Simulation summary

At the r2SCAN meta-GGA level, Sr4Mg6F19 (I23) (at 300 K) (remark: metallic, and in good metals electrons carry most of the heat; the lattice part leaves out scattering by electrons, so may be too high) shows a κ_lat (grain size 100 nm) of 1.1 W/(m·K), an isochoric heat capacity per unit volume of 2.69 MJ/(m³ K), a heat-capacity-weighted anharmonic linewidth (% of frequency) of 7.3 and a cubic anharmonic force as a percentage of the harmonic force at classical thermal displacements of 22.